## a shorted capacitor of wurtzite AlN (0001) between W(110) electrodes, 6 cation planes thick, bcc W strained to fit the film, abrupt single-domain model
PBEsol with a finer k-mesh on r²SCAN+rVV10 geometries results
remark: the same calculation in r2SCAN+rVV10 missed its lab check; the film is so thin that its interfaces distort its middle; includes any change in the interface's bonding
change in the electron barrier on polarization switching (pointing away from the electrode minus toward it): -0.77 eV

## short-circuited metal-ferroelectric-metal capacitor of P4mm KNbO3(001) with VO2-terminated SrVO3(001) as the metal, film: 17 cation layers, termination: KO, electrodes: SrVO3 (cubic perovskite) strained to the film, model: abrupt single-domain
r²SCAN+rVV10 results
remark: this method missed its lab check; sensitive to the k-mesh; sensitive to spin; carriers spilled into the film in r2SCAN+rVV10, so barriers and fields reflect a pinned band edge, not the interface; includes any change in the interface's bonding
change in the electron barrier on polarization switching (pointing away from the electrode minus toward it): 0.22 eV
change in the electron barrier on polarization switching (pointing away from the electrode minus toward it, scaled to a thick film): 0.24 eV
effective screening length: 0.028 Å

## short-circuited metal-ferroelectric-metal stack of orthorhombic Pca2_1 HfO2(001) with LaO-terminated LaNiO3(001) on both sides, 8 cation planes thick, cubic perovskite LaNiO3 strained to fit the film, abrupt single-domain model, polarization counted from cubic fluorite
LDA on r²SCAN+rVV10 geometries results
remark: the same calculation in r2SCAN+rVV10 missed its lab check; the electrode is strained by up to 6.6%; an electrode reconstructed; includes any change in the interface's bonding
change in the electron barrier on polarization switching (pointing away from the electrode minus toward it): 0.30 eV

## metal-ferroelectric-metal stack of (001)-oriented P4mm KNbO3 and Ir(001) electrodes at zero bias, 17 cation planes thick, ending in KO, fcc Ir strained to fit the film, abrupt single-domain model
PBEsol on r²SCAN+rVV10 geometries results
remark: the same calculation in r2SCAN+rVV10 missed its lab check; carriers spilled into the film in r2SCAN+rVV10, so barriers and fields reflect a pinned band edge, not the interface; includes any change in the interface's bonding
change in the electron barrier on polarization switching (pointing away from the electrode minus toward it): 0.47 eV

## a shorted capacitor of wurtzite AlN (0001) between NiAl(110) electrodes, 8 cation planes thick, CsCl-type NiAl strained to fit the film, abrupt single-domain model
LDA on r²SCAN+rVV10 geometries results
remark: the same calculation in r2SCAN+rVV10 missed its lab check; the electrode is strained by up to 6.0%; includes any change in the interface's bonding
change in the electron barrier on polarization switching (pointing away from the electrode minus toward it): -0.39 eV

## a shorted capacitor of polar (Pca21) Hf0.5Zr0.5O2 (001) between Pt(110) electrodes, 8 cation planes thick, ordered alloy, fcc Pt strained to fit the film, abrupt single-domain model, polarization counted from cubic fluorite
LDA on r²SCAN+rVV10 geometries results
remark: the same calculation in r2SCAN+rVV10 missed its lab check; the electrode is strained by up to 5.7%; an electrode reconstructed; includes any change in the interface's bonding
change in the electron barrier on polarization switching (pointing away from the electrode minus toward it): -0.45 eV

## short-circuited Al(111)/wurtzite Al0.67Sc0.33N(0001)/Al(111) capacitor, 8 cation planes thick, ordered alloy with zigzag chains of the rarer cation, fcc Al strained to fit the film, abrupt single-domain model, with 1 N added for each outermost cation at its top interface, at the top electrode
PBEsol on r²SCAN+rVV10 geometries results
remark: the same calculation in r2SCAN+rVV10 missed its lab check; an electrode reconstructed; a band edge is near the Fermi level in r2SCAN+rVV10, so carriers may spill into the film; includes any change in the interface's bonding
change in the electron barrier on polarization switching (pointing away from the electrode minus toward it): 1.31 eV

## short-circuited MoN(0001)/Pca2_1-Hf0.5Zr0.5O2(111)/MoN(0001) heterostructure with each electrode terminated by its Mo plane, 6-cation-layer film, cation-ordered, MoN electrodes (NiAs structure) strained to the film's lattice, monodomain, sharp interfaces, polarization referenced to the cubic fluorite phase
r²SCAN+rVV10 results
remark: this method missed its lab check; the electrode is strained by up to 5.4%; includes any change in the interface's bonding
change in the electron barrier on polarization switching (pointing away from the electrode minus toward it): 0.26 eV
change in the electron barrier on polarization switching (pointing away from the electrode minus toward it, scaled to a thick film): 0.31 eV
effective screening length: 0.042 Å

## (001)-oriented ferroelectric BaTiO3 film (P4mm) sandwiched between short-circuited TiN(001) electrodes, 16 cation planes thick, ending in TiO2 below and BaO above, rock-salt TiN strained to fit the film, abrupt single-domain model, at the bottom electrode
LDA on r²SCAN+rVV10 geometries results
remark: the same calculation in r2SCAN+rVV10 missed its lab check; the electrode is strained by up to 6.1%; carriers spilled into the film in r2SCAN+rVV10, so barriers and fields reflect a pinned band edge, not the interface; rough, as the potential in the film isn't linear; includes any change in the interface's bonding
change in the electron barrier on polarization switching (pointing away from the electrode minus toward it): 0.04 eV

## short-circuited TiN(111)/Pca2_1-Hf0.5Zr0.5O2(001)/TiN(111) heterostructure with each electrode terminated by its Ti plane, 8 cation planes thick, ordered alloy, rock-salt TiN strained to fit the film, abrupt single-domain model, polarization counted from cubic fluorite, with 1 O removed for each outermost cation at its top interface, at the top electrode
r²SCAN+rVV10 results
remark: this method missed its lab check; a band edge is near the Fermi level in r2SCAN+rVV10, so carriers may spill into the film; includes any change in the interface's bonding
change in the electron barrier on polarization switching (pointing away from the electrode minus toward it): 0.94 eV
change in the electron barrier on polarization switching (pointing away from the electrode minus toward it, scaled to a thick film): 1.13 eV
effective screening length: 0.091 Å

## short-circuited metal-ferroelectric-metal capacitor of P4mm PbTiO3(001) with RuO2-terminated SrRuO3(001) as the metal, film: 9 cation layers, termination: PbO, electrodes: SrRuO3 (cubic perovskite) strained to the film, model: abrupt single-domain
spin-polarized r²SCAN+rVV10 on geometries relaxed without spin results
remark: the same calculation in r2SCAN+rVV10 missed its lab check; the film is so thin that its interfaces distort its middle; includes any change in the interface's bonding
change in the electron barrier on polarization switching (pointing away from the electrode minus toward it): 0.54 eV

## ferroelectric orthorhombic (Pca2_1) Hf0.5Zr0.5O2(111) sandwiched between short-circuited Si-terminated CoSi2(111) electrodes, 6 cation layers thick, ordered alloy, fluorite-type CoSi2 strained to match the film, abrupt interfaces, single domain, polarization referenced to cubic fluorite
r²SCAN+rVV10 results
remark: this method missed its lab check; includes any change in the interface's bonding
change in the electron barrier on polarization switching (pointing away from the electrode minus toward it): 0.00 eV
change in the electron barrier on polarization switching (pointing away from the electrode minus toward it, scaled to a thick film): 0.00 eV
effective screening length: -0.001 Å